Simulation summary

According to PW91, FeB-type YPt (0 1 0) (4.5 Å slab) has a DOS within ~0.2 eV of E_F of 0.604 states/eV per atom.